Crystal & Symmetry & System & Theory & Remark & Result \\
\hline
Co$_3$PtN & Pm-3m & - & r²SCAN & - & mass density 11.77 g/cm3; average distance from each atom to its closest neighbor 2.052 Å; cell length a 3.790 Å; avg. NN distance at the Pt site (12 neighbors) 2.680 Å \\
Mg$_2$Zn$_2$S$_3$Te & Amm2 & - & r²SCAN & - & total (electronic + ionic) dielectric constant 8.2 \\
Ag$_5$Co & P4/mmm & - & GGA-PBEsol & - & elastic stiffness c33 153.7 GPa; elastic stiffness c44 60.35 GPa; highest Gamma-point phonon wavenumber of the calculated cell 213.3 1/cm; largest local magnetic moment (spin contribution) 1.760 μ_B; Poisson's ratio (Voigt–Reuss–Hill average) 0.359; longitudinal wave velocity of the polycrystalline aggregate 4.172 km/s \\
Mg3HgS2Te2 & P3m1 & - & r²SCAN & without LO-TO splitting & highest-frequency Γ mode without LO–TO splitting 363 1/cm \\
Cu$_4$SnSiS$_6$ & Cm & -3.6% biaxial strain in the (001) plane & r²SCAN & - & lowest zone-centre optic mode frequency (negative when imaginary) 65.94 1/cm \\
LiCu$_3$TiSe$_4$ & P-43m & - & GGA-PBEsol & - & atomic volume 19.9 Å³/atom \\
PbCaS2 & R-3m & - & PBEsol+D3 & - & lowest zone-centre optic mode frequency (negative when imaginary) 88.23 1/cm \\
Ga$_3$PSb$_2$ & Imm2 & - & GGA-PBEsol & - & formation energy -0.18 eV atom⁻¹ \\
SrAu$_2$O$_2$ & I4$_1$/amd & - & GGA-PBEsol & - & effective mass of electrons 0.11 m_0 \\
Co$_2$GaGe$_2$ & P-3m1 & - & SCAN & - & electronic DOS in a window of about ±0.2 eV centered on the Fermi energy 0.321 states/eV per atom \\
Nb & Fddd & - & TM & - & electronic DOS in a window of about ±0.2 eV centered on the Fermi energy 1.121 states/eV per atom; average v$_F$ 5.538 10⁵ m/s \\
MnSTe & F-43m & - & r²SCAN & - & lowest zone-centre optic mode frequency (negative when imaginary) 105.7 1/cm \\
NaAg$_2$InCl$_6$ & R3 & - & evGW0@r2SCAN & - & calculated minimum direct energy gap 4.349 eV \\
TaZrN & P4/nmm & - & r²SCAN & without LO-TO splitting & highest-frequency Γ mode without LO–TO splitting 485 1/cm \\
Ca2MgTe3 & P-3m1 & - & GGA-PBEsol & - & effective mass of electrons 0.37 m_0 \\
Cu2CdSiS2TeSe & P1 & - & r²SCAN & - & highest Gamma-point phonon wavenumber of the calculated cell 473.3 1/cm; energy of mixing ΔE$_{mix}$ (reference states: Cu$_2$CdSiS$_2$Se$_2$ and Cu$_2$CdSiS$_2$Te$_2$, both in space group C2) 6.495 meV atom⁻¹ \\
WMoO6 & R3m & +2% uniaxial strain along [0001] & HSE & without LO-TO splitting & highest-frequency Γ mode without LO–TO splitting 1086 1/cm \\
CdHgZn$_2$Se$_4$ & P-42m & - & evGW0@r2SCAN & - & calculated minimum direct energy gap 1.253 eV \\
Al5P3As2 & I-4m2 & - & GFN1-xTB (tight binding) & - & atomic volume 21.5 Å³/atom \\
WSe3 & Pm-3m & +2.4% biaxial strain in the (001) plane & GGA-PBEsol & doubtful & strain energy 16.39 meV atom⁻¹ \\
ZnLi2SiS4 & Pmn21 & - & SevenNet-l3i5 (machine-learned potential) & - & lowest zone-centre optic mode frequency (negative when imaginary) 70.79 1/cm \\
Pt$_2$In & P-1 & - & GGA-PBEsol & - & electronic DOS in a window of about ±0.4 eV centered on the Fermi energy 0.398 states/eV per atom; highest Gamma-point phonon wavenumber of the calculated cell 185.1 1/cm \\
Y3GaN & Pm-3m & +1.6% uniaxial strain along [001] & HSE & - & electronic DOS in a window of about ±0.2 eV centered on the Fermi energy 0.338 states/eV per atom; strain energy 2.996 meV atom⁻¹; stress along the uniaxial loading direction (positive for tension) 2.788 GPa \\
Hf$_4$RhIn & P4/mmm & -2.4% biaxial strain in the (001) plane & GGA-PBEsol & - & atomic volume 19.8 Å³/atom \\
Ag4SeS3 & Pm & - & r²SCAN & - & mass density 6.250 g/cm3; average distance from each atom to its closest neighbor 2.465 Å; cell length a 6.657 Å; lattice parameter b 3.660 Å; unit-cell edge length c 7.202 Å; β (conventional cell) 113.3 deg \\
LaPtTe & P-6m2 & - & rev-vdW-DF2 & - & bulk modulus B 88 GPa \\
TaMoCo$_2$ & Pmmm & - & MS1 & - & calculated band gap 0.00 eV \\
Ga2Al2N3P & Cmm2 & - & r²SCAN & - & cell length a 6.612 Å; lattice parameter b 6.700 Å; unit-cell edge length c 4.683 Å; mass density 4.265 g/cm3; average distance from each atom to its closest neighbor 1.994 Å \\
Cd$_2$Zn$_4$S$_3$Se$_3$ & P3m1 & - & mTASK & - & directional harmonic mean hole mass ⟨1/m$_h$*⟩⁻¹ 0.536 m_0 \\
pyrochlore Lu$_2$Ti$_2$O$_7$ & - & at 4.5 GPa & r²SCAN & without LO-TO splitting & highest-frequency Γ mode without LO–TO splitting 822 1/cm \\
CsRb2Ir3S6 & Cm & -2% biaxial strain in the (001) plane & PET-MAD-S 1.6+D3(BJ) (machine-learned potential) & - & lowest zone-centre optic mode frequency (negative when imaginary) 70.67 1/cm \\
KNaCu$_2$Te$_2$ & P-3m1 & - & GGA-PBEsol & doubtful & total (electronic + ionic) dielectric constant 12.4 \\